compound, space group, case, theory, result
FNiO₂, "C222₁, no. 20", -, PBEsol+DMFT, maximum long-time d-shell magnetic moment in the paramagnetic phase 1.110 μB; largest instantaneous d-electron local moment 1.568 μB; quasiparticle mass enhancement 1/Z 6.078
V3WIr4, Imm2, -, r2SCAN meta-GGA, average distance from W to its 11 nearest neighbors 2.678 Å
AgMgY₂, "P4/mmm, no. 123", -, r2SCAN meta-GGA, lattice parameter along the a axis 3.710 Å; c lattice constant 7.455 Å; mass density 5.016 g cm⁻³; average nearest-neighbor distance 3.187 Å; smallest interatomic separation 3.155 Å
B₂Ba₂O₆Sr, "C2/m, no. 12", "neutral B vacancy, supercell size: 33 atoms, reference: pure elements", DFT (PBEsol), defect formation enthalpy ΔHf 10.74 eV